| Crystal | Space group | System | Method | Result | lab value |
|---|---|---|---|---|---|
| 2H-LiTaS2 | P63/mmc | - | r²SCAN | formation energy -1.45 eV per atom | - |
| monoclinic As2Se3 | C2/m | - | r²SCAN+rVV10 | formation energy -0.12 eV per atom | As2Se3 (rhomb): formation enthalpy = -102.5 kJ/mol (298 K) |
| tetragonal CuN3 | I41/amd | (110) surface | r²SCAN+rVV10 | surface energy 0.21 J/m² | - |
| tetragonal ordered PtSe0.5S0.5 | P-4m2 | (110) surface | r²SCAN | surface energy 0.99 J/m² | - |